When ordered Na₀.₅Li₀.₅NO₃ (R-3) is calculated with PBEsol+D3 (remark: doubtful: it includes the strain energy of another functional's geometry), the energy of mixing from NaNO3 and LiNO3 in the R-3c structure is -1.316 meV/atom.